{"formula": "amorphous HfO₂ surface with an OH density of 6.7 nm⁻²", "case": "reaction O-H* + SiPh(OMe)3 → O-SiPh(OMe)2* + MeOH (SiPh(OMe)3 = trimethoxy(phenyl)silane), in-plane cell area 1.19 nm²", "xc": "ωB97M-V//r2SCAN+rVV10", "remark": "r2SCAN+rVV10 missed its lab check on barriers; includes a surface proton's move; one patch of a glass that a learned potential made; the saddle covers only part of the step", "ΔE‡ (from the adsorbed state) [eV]": 0.75}
{"formula": "Cl-terminated Si(100)-(2×1) (one Cl per dimer atom)", "case": "etch step (*Si)2(*SiCl)SiCl + HCl(g) → (*Si)2SiCl2 + *SiHCl (HCl breaking the Si-Si dimer bond; biaxially strained by +2%), A_cell = 1.23 nm²", "xc": "RPBE//r2SCAN+rVV10", "remark": "r2SCAN+rVV10 missed its lab check on barriers; a lower path may exist", "intrinsic activation barrier (referenced to the adsorbed reactants) [eV]": 2.16, "E(TS) − E(separated reactants) [eV]": 2.20, "reverse activation energy [eV]": 1.61, "largest energy rise from any state to a later one on the reaction profile (overall barrier) [eV]": 2.20}
{"formula": "(100)-(2×1) Si₀.₅Ge₀.₅ with one F on each dimer atom", "case": "etch step (*Ge)2(*SiF)GeF + HF(g) → (*Ge)(*SiF)GeF2 + *GeH (HF breaking the Ge-Ge back bond), 1.22 nm² slab cell", "xc": "HSE06-D3(BJ)//r2SCAN+rVV10", "remark": "r2SCAN+rVV10 missed its lab check on barriers; one random arrangement of the alloy", "ΔE‡ relative to the adsorbed state [eV]": 1.84, "energy of the transition state relative to the isolated reactants [eV]": 1.38, "reverse activation energy [eV]": 1.08}
{"formula": "bare monoclinic ZrO2(-111)", "case": "ligand transfer O* + SOCl2 → O-SOCl* + Cl*, which hands Cl to a top Zr atom (originally bonded to 6 O), 1.33 nm² cell", "xc": "r2SCAN+rVV10", "remark": "not checked against measurements; the ligand ends on another atom", "ΔE‡ relative to the adsorbed state [eV]": 0.06, "energy of the transition state relative to the isolated reactants [eV]": -1.17, "reverse activation energy [eV]": 2.07, "effective activation energy E_a,eff (largest uphill climb from any state to a later one) [eV]": 0.06}
{"formula": "phosphosilicate glass with one P to eight Si (modelled as Si32P4O74)", "case": "reaction Si-O + H2O → Si-OH + H-O of one molecule with one Si-O bond, mean over 3 typical bonds", "xc": "PBE0-D3(BJ) on r2SCAN+rVV10 geometries", "remark": "barely checked against measurements; the glass is a bond-switching model; probably about 0.2 eV too low, to judge by coupled cluster on molecules", "activation energy relative to the molecule's lowest-energy state next to the bond [eV]": 1.80}
{"formula": "W(110) with a terrace F density of 3.5 per nm²", "case": "etch step *WOF3 + *F → WOF4(g) (the W is an adatom, and takes F from the terrace), 1.13 nm² slab cell", "xc": "r2SCAN+rVV10", "remark": "not checked against measurements; a higher saddle may lie on the way", "ΔE‡ [eV]": 0.95, "reverse barrier height referenced to an intermediate [eV]": 0.24, "overall activation barrier including product desorption (maximum energy increase from any state to a subsequent one) [eV]": 4.26}
{"formula": "bare CoSi₂(111) with Si-Co-Si trilayer termination", "case": "etch step XeF2(g) → F (on 1 Si) + XeF (on 1 Si) (XeF2 breaking its Xe-F bond), 1.10 nm² slab cell", "xc": "r2SCAN+rVV10", "remark": "not checked against measurements; no saddle was found", "forward activation energy, relative to the initial state (IS) [eV]": 0.00}
{"formula": "(0001) face of ruthenium with 0.25 monolayer of atomic oxygen in a (2×2) superstructure on threefold hcp sites", "case": "reaction Ru(dmbd)(CO)3 → C9H9O3Ru* + H* (dissociative adsorption; dmbd = 2,3-dimethylbutadiene), in-plane supercell area 1.01 nm²", "xc": "r2SCAN+rVV10", "remark": "this method missed its lab check on barriers; a higher saddle may lie on the way", "transition-state energy relative to the adsorbed state [eV]": 1.88, "apparent activation energy (TS relative to the separated reactants) [eV]": -1.85, "reverse activation energy [eV]": 0.28}
{"formula": "amorphous Hf2Si2O5N2", "case": "reaction Si-O + H2O → Si-OH + H-O of one molecule with one Si-O bond, at the bond with the lowest transition state found", "xc": "r2SCAN on r2SCAN+rVV10 geometries", "remark": "barely checked against measurements; a learned potential made the glass; probably about 0.2 eV too low, to judge by coupled cluster on molecules; the search is unsure in glasses with a metal; the attacked bond doesn't fully break; includes the molecule's move from another atom, where it may react more easily", "activation energy relative to the molecule's lowest-energy state next to the bond [eV]": 0.70}
{"formula": "Co(0001), with a full layer of H in fcc hollows", "case": "reaction aniline → C6H6N* + H* (by C-H scission), 0.84 nm² cell", "xc": "rev-vdW-DF2//r2SCAN+rVV10", "remark": "r2SCAN+rVV10 missed its lab check on barriers", "ΔE‡ (from the adsorbed state) [eV]": 2.35, "apparent barrier (transition state vs. separated reactants) [eV]": 1.73}
{"formula": "(0001) face of alpha-quartz SiO₂ bearing 9.7 geminal silanols per square nanometer", "case": "etch step (*O)2SiCl2 + Cl2(g) → (*O)SiCl3 + *OCl (Cl2 breaking the Si-O back bond), A_cell = 1.44 nm²", "xc": "RPBE//r2SCAN+rVV10", "remark": "r2SCAN+rVV10 missed its lab check on barriers; a lower path may exist", "intrinsic activation barrier (referenced to the adsorbed reactants) [eV]": 2.81, "E(TS) − E(separated reactants) [eV]": 2.98, "reverse activation energy [eV]": 0.14, "largest energy rise from any state to a later one on the reaction profile (overall barrier) [eV]": 2.98}
{"formula": "β-Si3N4(0001) with 6.0 NH2 and 6.0 NH per nm²", "case": "etch step (*N)2(*NH)SiF + H2O(g) → (*N)2SiF(OH)···*NH2 (H2O adding across the Si-N back bond (to *NH); biaxially strained by -4%), 1.38 nm² cell", "xc": "HSE06-D3(BJ)//r2SCAN+rVV10 with a CCSD(T) cluster correction", "remark": "r2SCAN+rVV10 missed its lab check on barriers", "intrinsic activation barrier (referenced to the adsorbed reactants) [eV]": 2.10, "E(TS) − E(separated reactants) [eV]": 1.69, "reverse activation energy [eV]": 0.90}
{"formula": "Ge(001)-2×1:H (otherwise fully H-covered) at −3.0% in-plane strain", "case": "reaction Cl* + H* → HCl(g) (recombinative desorption) at the two atoms of one dimer (Ge-Cl and Ge-H), in-plane supercell area 2.41 nm²", "xc": "HSE06-D3(BJ)//r2SCAN+rVV10 with a ωB97M-V cluster correction", "remark": "r2SCAN+rVV10 missed its lab check on barriers", "forward reaction barrier, E_a,fwd [eV]": 1.98, "reverse barrier from the adsorbed products [eV]": 0.16, "effective energy barrier including the desorption step (largest climb from any state to any later state) [eV]": 2.13}
{"formula": "Ta₃N₅ (amorphous)", "case": "reaction Ta-N + H2O → Ta-OH + H-N of one molecule with one Ta-N bond, single reaction site picked for a low TS: breaking bond 2.06 Å, first shell of attacked Ta 6 N, first shell of leaving N 3 Ta, angles to the bond at leaving atom 103° and 119°", "xc": "rev-vdW-DF2 on r2SCAN+rVV10 geometries", "remark": "barely checked against measurements; a learned potential made the glass; other bonds change too; probably about 0.2 eV too low, to judge by coupled cluster on molecules; the search is unsure in glasses with a metal; includes the molecule's move from another atom, where it may react more easily; the attacked bond doesn't fully break", "activation energy relative to the molecule's lowest-energy state next to the bond [eV]": 0.40}
{"formula": "H-covered (0001) face of 4H-SiC", "case": "reaction CH3(g) + H* → CH4(g) (abstraction by a radical) at a surface Si atom, in-plane supercell area 0.98 nm²", "xc": "RPBE//r2SCAN+rVV10", "remark": "r2SCAN+rVV10 missed its lab check on barriers", "transition-state energy relative to the adsorbed state [eV]": 0.18, "apparent activation energy (TS relative to the separated reactants) [eV]": 0.20, "reverse barrier from the adsorbed products [eV]": 1.12, "effective energy barrier including the desorption step (largest climb from any state to any later state) [eV]": 0.20}
{"formula": "bare Mo(110)", "case": "reaction Mo(PhEt)2 → C16H19Mo* + H* (by C-H scission; Mo(PhEt)2 = bis(ethylbenzene)molybdenum) at a full inhibitor layer of acetic acid (bound by AcOH → C2H3O* + O* + ½ H2; 3.9 per nm²), less one molecule per cell,, 1.54 nm² cell", "xc": "rev-vdW-DF2//r2SCAN+rVV10", "remark": "not checked against measurements; an unconfirmed saddle; the adsorbed precursor is ionized, so this holds only at about one per cell; the inhibitors move aside, over an unknown barrier", "ΔE‡ (from the adsorbed state) [eV]": 0.51}
{"formula": "native oxide of tungsten, modeled as amorphous WO₃ with 4.1 OH per nm²", "case": "reaction O-H* + MoOCl4 → O-MoOCl3* + HCl, in-plane cell area 1.46 nm²", "xc": "ωB97M-V//r2SCAN+rVV10", "remark": "r2SCAN+rVV10 missed its lab check on barriers; a lower path may exist; one patch of a glass that a learned potential made; the saddle may be that of another motion", "ΔE‡ (from the adsorbed state) [eV]": 0.96, "apparent barrier (transition state vs. separated reactants) [eV]": -0.08}
{"formula": "bare Ir(111) facet", "case": "reaction Ti(NMe2)3* → Ti(NMe2)2* + NMe2* (further dissociation; following Ti(NMe2)4 → Ti(NMe2)3* + NMe2*; the grafted Ti is bonded to three Ir of the surface), in-plane supercell area 1.02 nm²", "xc": "rev-vdW-DF2//r2SCAN+rVV10", "remark": "not checked against measurements", "forward reaction barrier, E_a,fwd [eV]": 0.96, "reverse activation energy [eV]": 0.20}
{"formula": "organosilica glass (SiCOH) with Si:CH3 = 3:2 (model composition Si₂₇C₁₈O₄₅H₅₄)", "case": "reaction Si-CH3 + HCl → Si-Cl + CH4 of one molecule with one Si-CH3 bond, reaction at the bond whose TS lies lowest of those examined", "xc": "r2SCAN on r2SCAN+rVV10 geometries", "remark": "barely checked against measurements; the glass is a bond-switching model; probably about 0.2 eV too low, to judge by coupled cluster on molecules", "activation energy relative to the molecule's lowest-energy state next to the bond [eV]": 1.65}
{"formula": "clean Si(001)-2×1 at an in-plane strain of −3.0%", "case": "reaction Sb (adatom) + Si (top layer) → Sb (top layer) + Si (adatom) (an adatom's exchange into the top layer), in-plane supercell area 2.22 nm²", "xc": "rev-vdW-DF2//r2SCAN+rVV10", "remark": "not checked against measurements", "forward reaction barrier, E_a,fwd [eV]": 0.98, "reverse activation energy [eV]": 1.14}
{"formula": "bare Ti(0001) facet", "case": "reaction MoCl5 → MoCl4* + Cl* (dissociative adsorption), in-plane supercell area 1.19 nm²", "xc": "r2SCAN+rVV10", "remark": "this method missed its lab check on barriers; r2SCAN+rVV10's magnetism here may be an artefact", "transition-state energy relative to the adsorbed state [eV]": 0.11, "apparent activation energy (TS relative to the separated reactants) [eV]": -8.75, "reverse activation energy [eV]": 2.00}
{"formula": "clean (100) surface of TiN", "case": "reaction [C5H7O2]* + Ru(dmbd)(CO)3 → [C5H7O2]Ru(dmbd)(CO)2* + CO (Ru(dmbd)(CO)3 = tricarbonyl(2,3-dimethylbutadiene)ruthenium) at a full inhibitor layer of acetylacetone (enol) (bound by Hacac → C5H7O2* + ½ H2; 3.4 per nm²), less one molecule per cell,, in-plane cell area 1.78 nm²", "xc": "r2SCAN+rVV10", "remark": "not checked against measurements; from a constrained structure, not a true saddle; its electronic state is in doubt", "ΔE‡ (from the adsorbed state) [eV]": 2.67}
{"formula": "otherwise H-terminated Si₀.₂₅Ge₀.₇₅(001)-(2×1), coherently strained to Si (−3.0% strain)", "case": "reaction Si2H6(g) → SiH3* + SiH3* (dissociative adsorption) at the two atoms of one dimer (bare Si and bare Si), in-plane supercell area 2.36 nm²", "xc": "HSE06-D3(BJ)//r2SCAN+rVV10 with a ωB97M-V cluster correction", "remark": "r2SCAN+rVV10 missed its lab check on barriers; one random arrangement of the alloy", "transition-state energy relative to the adsorbed state [eV]": 0.44, "apparent activation energy (TS relative to the separated reactants) [eV]": -0.17, "reverse activation energy [eV]": 2.57, "maximum uphill energy along the reaction pathway, from any state to any later one [eV]": 0.44}
{"formula": "hydrogen-free a-SiOC containing 9 at.% carbon (Si₄₂C₁₀O₆₄ cell)", "case": "reaction Si-O + H2O → Si-OH + H-O of one molecule with one Si-O bond, one scissile bond of 1.67 Å selected for a low-lying transition state, with 4 O around the target Si and 2 Si around the leaving O, whose other bond is at 133° to it", "xc": "PBE0-D3(BJ) on r2SCAN+rVV10 geometries", "remark": "barely checked against measurements; the glass is a bond-switching model; other bonds change too; probably about 0.2 eV too low, to judge by coupled cluster on molecules; includes the molecule's move from another atom, where it may react more easily", "activation energy relative to the molecule's lowest-energy state next to the bond [eV]": 0.63}
{"formula": "amorphous Al2O3 with 7.2 F per nm²", "case": "reaction F* + MoOCl4 → Cl* + MoOFCl3, 1.11 nm² cell", "xc": "r2SCAN+rVV10", "remark": "this method missed its lab check on barriers; a lower path may exist; includes a rearrangement of the surface; one patch of a glass that a learned potential made; the slab has a lower form", "ΔE‡ (from the adsorbed state) [eV]": 0.96}
{"formula": "clean Si(001)-2×1 at an in-plane strain of −1.5%", "case": "reaction P (second layer) + Si (top layer) → P (top layer) + Si (second layer) (direct exchange between the top two layers; the two bonded atoms swap places directly, with no adatom or vacancy to help), in-plane supercell area 2.29 nm²", "xc": "RPBE//r2SCAN+rVV10", "remark": "not checked against measurements; a higher saddle may lie on the way; its electronic state is in doubt", "forward reaction barrier, E_a,fwd [eV]": 1.19, "reverse activation energy [eV]": 1.81, "maximum uphill energy along the reaction pathway, from any state to any later one [eV]": 1.23}